Computed values

compound; case; method; remark; result
amorphous In-Ga oxide (In:Ga = 3:1); O atom (neighbours Ga at 1.94 Å (which has 6 O), In at 2.06 Å (6 O), In at 2.12 Å (6 O)), defect-free, quenched sample 4, 1 eV broadening, energy scale calibrated to ZnO's measured peak; r2SCAN with a full core hole; "not checked against measurements; a learned potential made the glass"; "O K-edge XAS peak cross-section (1st of 5 peaks) 0.85 Mb; O K-edge XANES peak height (absolute cross section, 2nd of 5 peaks) 0.72 Mb; O K-edge absorption cross section at the 3rd of 5 peaks 0.78 Mb; σ_peak (O K-edge, peak 4 of 5) 0.66 Mb; σ_peak (O K-edge, peak 5 of 5) 0.45 Mb"
amorphous InGaZnO4; "O atom (neighbours Ga at 1.86 Å (which has 5 O), Ga at 1.88 Å (4 O), In at 2.31 Å (4 O), In at 2.42 Å (6 O); 3.77 Å from the defect) at an O vacancy (charge 0; the missing O was bonded to 3 In and 1 Zn; nearest metals In at 1.7 Å, Zn at 1.7 Å, In at 2.3 Å, In at 2.6 Å and Ga at 3.6 Å), 1 eV broadening, energy scale calibrated to ZnO's measured peak"; r2SCAN with a full core hole; "not checked against measurements; a learned potential made the glass"; "O K-edge XAS peak cross-section (1st of 2 peaks) 1.25 Mb; O K-edge XANES peak height (absolute cross section, 2nd of 2 peaks) 0.70 Mb"
amorphous ternary oxide containing indium and zinc in a mole ratio of 1 to 1; O atom (neighbours Zn at 1.93 Å (which has 4 O), Zn at 1.99 Å (4 O), In at 2.10 Å (6 O), In at 2.24 Å (6 O)), undefected host, quenched structure no. 4, broadening width 1 eV, energies corrected to reproduce the experimental peak in ZnO; LAK with a full core hole on r2SCAN geometries; "not checked against measurements; a learned potential made the glass"; "O K-edge XAS peak cross-section (1st of 2 peaks) 0.90 Mb; O K-edge XANES peak height (absolute cross section, 2nd of 2 peaks) 0.70 Mb"
amorphous ternary oxide containing indium and zinc in a mole ratio of 1 to 3; O atom (neighbours Zn at 1.89 Å (which has 4 O), Zn at 1.93 Å (4 O), Zn at 1.95 Å (4 O), Zn at 1.96 Å (4 O)), undefected host, quenched structure no. 4, broadening width 1 eV, energies corrected to reproduce the experimental peak in ZnO; r2SCAN with a full core hole; "not checked against measurements; a learned potential made the glass"; "O K-edge XAS peak cross-section (1st of 3 peaks) 1.01 Mb; O K-edge XANES peak height (absolute cross section, 2nd of 3 peaks) 0.94 Mb; O K-edge absorption cross section at the 3rd of 3 peaks 0.47 Mb"
amorphous In-Ga-Zn oxide (In:Ga:Zn = 3:1:1); O atom (neighbours In at 2.24 Å (which has 6 O), In at 2.28 Å (5 O), In at 2.32 Å (6 O), Zn at 2.32 Å (5 O), In at 2.38 Å (6 O)), defect-free, quenched sample 3, 1 eV broadening, energy scale calibrated to ZnO's measured peak; r2SCAN with a full core hole; "not checked against measurements; a learned potential made the glass"; "O K-edge XAS peak cross-section (1st of 2 peaks) 1.01 Mb; O K-edge XANES peak height (absolute cross section, 2nd of 2 peaks) 0.93 Mb"
non-crystalline In–Ga–Zn oxide with [In]:[Ga]:[Zn] = 1:2:1; O atom (neighbours Ga at 1.86 Å (which has 4 O), Zn at 1.97 Å (4 O), Ga at 2.14 Å (5 O), In at 2.37 Å (6 O)), undefected host, quenched structure no. 3, broadening width 1 eV, energies corrected to reproduce the experimental peak in ZnO; r2SCAN with a full core hole; "not checked against measurements; a learned potential made the glass"; "O K-edge XAS peak cross-section (1st of 4 peaks) 0.90 Mb; O K-edge XANES peak height (absolute cross section, 2nd of 4 peaks) 0.97 Mb; O K-edge absorption cross section at the 3rd of 4 peaks 0.82 Mb; σ_peak (O K-edge, peak 4 of 4) 0.36 Mb"
non-crystalline In–Ga–Zn oxide with [In]:[Ga]:[Zn] = 4:2:3; "O atom (neighbours Ga at 1.82 Å (which has 4 O), Zn at 1.99 Å (5 O), In at 2.08 Å (6 O); 3.38 Å from the defect) at an O vacancy (charge 0; the missing O was bonded to 1 In and 2 Ga; nearest metals Ga at 1.5 Å, In at 1.7 Å, Ga at 2.9 Å, In at 3.0 Å and Zn at 3.2 Å), smeared by 1 eV, energy axis anchored to the peak position measured for ZnO"; r2SCAN with a full core hole; "not checked against measurements; a learned potential made the glass"; "O K-edge XAS peak cross-section (1st of 3 peaks) 0.92 Mb; O K-edge XANES peak height (absolute cross section, 2nd of 3 peaks) 0.60 Mb; O K-edge absorption cross section at the 3rd of 3 peaks 0.72 Mb"
non-crystalline In–Ga–Zn oxide with [In]:[Ga]:[Zn] = 2:1:1; O atom (neighbours Ga at 1.87 Å (which has 5 O), In at 2.06 Å (6 O), In at 2.10 Å (5 O)), undefected host, quenched structure no. 3, broadening width 1 eV, energies corrected to reproduce the experimental peak in ZnO; r2SCAN with half a core hole; "not checked against measurements; a learned potential made the glass"; "O K-edge XAS peak cross-section (1st of 3 peaks) 0.70 Mb; O K-edge XANES peak height (absolute cross section, 2nd of 3 peaks) 0.82 Mb; O K-edge absorption cross section at the 3rd of 3 peaks 0.99 Mb"
amorphous In-Ga-Zn oxide (In:Ga:Zn = 1:1:4); O atom (neighbours Zn at 2.05 Å (which has 4 O), In at 2.06 Å (5 O), In at 2.12 Å (6 O), In at 2.16 Å (6 O)), defect-free, quenched sample 4, 1 eV broadening, energy scale calibrated to ZnO's measured peak; LAK with a full core hole on r2SCAN geometries; "not checked against measurements; a learned potential made the glass"; "O K-edge XAS peak cross-section (1st of 3 peaks) 0.96 Mb; O K-edge XANES peak height (absolute cross section, 2nd of 3 peaks) 0.77 Mb; O K-edge absorption cross section at the 3rd of 3 peaks 0.47 Mb"
non-crystalline In–Ga–Zn oxide with [In]:[Ga]:[Zn] = 2:2:1; O atom (neighbours Ga at 1.87 Å (which has 4 O), Ga at 1.95 Å (5 O), In at 2.16 Å (5 O), Zn at 2.24 Å (6 O)), undefected host, quenched structure no. 3, broadening width 1 eV, energies corrected to reproduce the experimental peak in ZnO; r2SCAN with half a core hole; "not checked against measurements; a learned potential made the glass"; "O K-edge XAS peak cross-section (1st of 3 peaks) 1.42 Mb; O K-edge XANES peak height (absolute cross section, 2nd of 3 peaks) 0.90 Mb; O K-edge absorption cross section at the 3rd of 3 peaks 0.45 Mb"
non-crystalline In–Ga–Zn oxide with [In]:[Ga]:[Zn] = 2:1:2; "O atom (neighbours Ga at 1.87 Å (which has 4 O), Ga at 1.88 Å (4 O), Zn at 2.16 Å (5 O); 1.51 Å from the defect) at an O vacancy (charge +2; the missing O was bonded to 2 In, 1 Ga and 1 Zn; nearest metals Zn at 1.9 Å, Ga at 2.0 Å, In at 2.4 Å, In at 2.6 Å and Ga at 3.3 Å), smeared by 1 eV, energy axis anchored to the peak position measured for ZnO"; r2SCAN with half a core hole; "not checked against measurements; a learned potential made the glass"; "O K-edge XAS peak cross-section (1st of 3 peaks) 1.43 Mb; O K-edge XANES peak height (absolute cross section, 2nd of 3 peaks) 0.67 Mb; O K-edge absorption cross section at the 3rd of 3 peaks 0.73 Mb"
amorphous In-Ga-Zn oxide (In:Ga:Zn = 5:1:3); O atom (neighbours Ga at 1.84 Å (which has 4 O), In at 2.18 Å (6 O), In at 2.20 Å (6 O), Zn at 2.21 Å (4 O)), defect-free, quenched sample 1, 1 eV broadening, energy scale calibrated to ZnO's measured peak; LAK with a full core hole on r2SCAN geometries; "not checked against measurements; a learned potential made the glass"; "O K-edge XAS peak cross-section (1st of 2 peaks) 1.30 Mb; O K-edge XANES peak height (absolute cross section, 2nd of 2 peaks) 0.67 Mb"